DFT results

compound	symmetry	case	theory	remark	result
RbKZnGe	Amm2	neutral K interstitial, 32-atom cell	DFT (PBEsol)	doubtful	net spin moment of the cell 0.059 μB; largest spin moment on one atom 0.007 μB
Ni₅Mg₃O₈	R3̄m, #166	aluminum at the nickel position (AlNi) (site 1 of 3), substitution level 1/10	LDA+U	not the ground state	net spin moment of the cell 17 μB; largest spin moment on one atom 1.658 μB
Ga₅InP₃As₃	Pmm2, #25	neutral phosphorus vacancy defect (VP) (next to 3 Ga and 1 In), periodic cell with 24 atoms	DFT (PBEsol)	doubtful	net spin moment of the cell 0.444 μB; largest spin moment on one atom 0.043 μB
CsPSSe₂	Immm, #71	bismuth at the selenium position (BiSe), substitution level 1/16	TASK	-	net spin moment of the cell 0.999 μB; largest spin moment on one atom 0.453 μB
zinc blende GaN	F4̄3m, #216	chlorine at the nitrogen position (ClN), substitution level 1/16	DFT-LDA	doubtful	net spin moment of the cell 0.000 μB
SnSi₅Ge₆	P2, #3	neutral silicon self-interstitial (Siᵢ), periodic cell with 24 atoms	TASK	doubtful	net spin moment of the cell 0.188 μB; largest spin moment on one atom 0.013 μB
AgCN₄H₄	P1̄, #2	neutral hydrogen vacancy defect (VH) (site 3 of 4), periodic cell with 40 atoms	r2SCAN+D3(BJ)	-	net spin moment of the cell 1 μB
Al₂BaO₄	P6₃22, #182	arsenic at the oxygen position (AsO) (5-fold site), As doping level: 12.5%	DFT (r2SCAN)	-	net spin moment of the cell 1 μB; largest spin moment on one atom 0.456 μB
ZnPd₃O₆	Cmmm, #65	neutral palladium vacancy defect (VPd) (4-fold site), periodic cell with 40 atoms	DFT (r2SCAN)	-	net spin moment of the cell 1.999 μB; largest spin moment on one atom 0.332 μB
In3GaAl3P7	Cm	neutral P vacancy (site 3 of 7), 42-atom cell	DFT (PBEsol)	doubtful: it relaxed to a cell whose proportions differ from the given one's by over 8%	net spin moment of the cell 0.875 μB; largest spin moment on one atom 0.078 μB
Cs4AuHCl2	P2/m	S substituting for Cl (site 1 of 2), 1 in 8	r2SCAN+rVV10	-	net spin moment of the cell 1 μB; largest spin moment on one atom 0.804 μB
Ca₂AsI	P3m1, #156	tin at the arsenic position (SnAs), Sn doping level: 11.1%	DFT (r2SCAN)	-	net spin moment of the cell 0.999 μB; largest spin moment on one atom 0.289 μB